Computed values

ZnCoSnO4 [Imma], at 600 K by r²SCAN+U -> lattice thermal conductivity 9.6 W/(m K), isotopically pure lattice thermal conductivity 9.6 W/(m K), lattice thermal conductivity in 100 nm grains 5.5 W/(m K), lattice thermal diffusivity 2.9 mm²/s, isochoric heat capacity 3.34 MJ/(m³ K), heat capacity weighted anharmonic linewidth percent of frequency 3.2
MgZnHfO₄ [Imma], at a temperature of 300 K by r2SCAN -> lattice thermal conductivity (a) 11 W/(m K), lattice thermal conductivity (b) 16 W/(m K), lattice thermal conductivity (c) 9.7 W/(m K)
monoclinic TmNbO₄, at a temperature of 300 K by r2SCAN -> lattice thermal conductivity 5.2 W/(m K), isotopically pure lattice thermal conductivity 5.2 W/(m K), lattice thermal conductivity in 100 nm grains 3.8 W/(m K), lattice thermal diffusivity 2.0 mm²/s, isochoric heat capacity 2.65 MJ/(m³ K), heat capacity weighted anharmonic linewidth percent of frequency 2.4
vaterite-type ErBO₃ [C2/c], at a temperature of 600 K by r2SCAN -> lattice thermal conductivity (a) 2.8 W/(m K), lattice thermal conductivity (b) 2.8 W/(m K), lattice thermal conductivity (c) 3.5 W/(m K)